{"compound": "cubic diamond (C)", "system": "silicon–vacancy pair, charge 0, spin 1, about D3d symmetry, nucleus: C with 4 C at 1.54 to 1.56 Å, 1.54 Å from the atom with the most spin, mean of 6 alike", "method": "r2SCAN on HSE06 geometries", "remark": "in a test radical the isotropic part was over 25% off the all-electron value", "isotropic ¹³C hyperfine coupling a [MHz]": -3.76, "axial ¹³C hyperfine coupling b (A∥ = a + 2b) [MHz]": 0.46}
{"compound": "trigonal LiNbO3", "system": "substitutional palladium impurity at the niobium site", "method": "DD-RSH-CAM", "remark": "less sure for a partly filled d or f shell", "transition level above valence band (+4/+2) [eV]": 1.97, "transition level below conduction band (+4/+2) [eV]": 4.22, "transition level above valence band (-1/-3) [eV]": 3.30, "transition level below conduction band (-1/-3) [eV]": 2.89, "transition level above valence band (-3/-4) [eV]": 5.36, "transition level below conduction band (-3/-4) [eV]": 0.83}
{"compound": "amorphous InGaZnO4 with 6.9 OH per nm²", "system": "reaction OH* + EtSH → SEt* + H2O (surface group's replacement), 1.16 nm² cell", "method": "HSE06-D3(BJ)//r2SCAN+rVV10", "remark": "not checked against measurements; one patch of a glass that a learned potential made", "adsorption energy before reaction (negative if bound) [eV]": -0.76, "reaction energy (from the separated reactants to the separated products, at the best site found) [eV]": -0.77, "reaction energy (from the separated reactants to the adsorbed products, before desorption) [eV]": -0.88}
{"compound": "sinoite (N2OSi2)", "system": "substitutional manganese impurity at the silicon site, charge +1, spin 1, about C1 symmetry, nucleus: Si with 1 O at 1.61 Å and 3 N at 1.71 to 1.77 Å, 3.07 Å from the atom with the most spin, mean of 2 alike", "method": "HSE06", "remark": "the isotropic part lacks core polarization", "principal ²⁹Si hyperfine value (smallest in size) [MHz]": -7.05, "principal ²⁹Si hyperfine value (middle in size) [MHz]": -7.19, "principal ²⁹Si hyperfine value (largest in size) [MHz]": -10.4}
{"compound": "the aqueous cleavage of the Ti-N bond of Ti(OH)3-NHTi(OH)3 (a cluster model of the oxidised surface of a nitride of Ti) by NH2OH (by its O)", "system": "3 further explicit waters, etchant at 1 mol/L, a path on which the metal first binds the new group", "method": "ωB97M-V/SMD//B3LYP-D4", "remark": "this method missed its lab check; includes the metal's uptake of water; the metal may hold too few waters; forms with a further bridge, which can be much lower, were left out", "electronic energy of the reactant complex relative to the separated reactants [kJ/mol]": -109.2, "electronic energy of the first transition state relative to the separated reactants (Ti-O forms and H transfer) [kJ/mol]": -90.3, "electronic energy of the intermediate relative to the separated reactants (with the bond whole and a new group other than water on the metal) [kJ/mol]": -115.0}
{"compound": "an N dangling bond (backed by two Si) near the interface of Si3N4 on the polar faces of Al0.25Ga0.75N", "system": "2.6 Å into the amorphous Si3N4 from interface 2, the N face, (000-1), of Al0.25Ga0.75N against Si3N4", "method": "HSE06", "remark": "one site in one model; this method missed its lab check", "transition level above valence band of Al0.25Ga0.75N (+1/0) [eV]": 2.15, "transition level above valence band of Al0.25Ga0.75N (0/-1) [eV]": 2.17}
{"compound": "luzonite Ga3AlAs4", "space_group": "P-43m", "system": "Hf on Al's site, an ordered alloy", "method": "r2SCAN with HSE06 band edges", "remark": "spin-orbit coupling matters here, and is left out; less sure for a partly filled d or f shell; this method missed its lab check", "transition level above valence band (+1/0) [eV]": 1.39, "transition level below conduction band (+1/0) [eV]": 0.28}
{"compound": "W(110) (clean surface)", "system": "C atom (bonded to 3 C and Ru) of intact adsorbed Ru(EtCp)2, coverage 0.88 per nm²", "method": "r2SCAN on r2SCAN+rVV10 geometries", "remark": "partly dissociated, with a bond stretched by over 18%", "Bader charge of C (ground state) [e]": -0.10}